DFT-r2SCAN gives an isolated 1.14 nm thick (001) slab of TaP in No. 109 (8 atomic layers, unlike faces with the top one Ta-terminated, with 9 O atoms/nm² adsorbed in an ordered layer on the top face, 300 K, current along the more conductive in-plane <100> axis) (remark: not checked against measurements; for the clean film: magnetic here, unlike the bulk, perhaps spuriously; for the clean film: functionals differ widely on its moments) a G_bal/G_bal,clean along the same crystal direction of 0.900.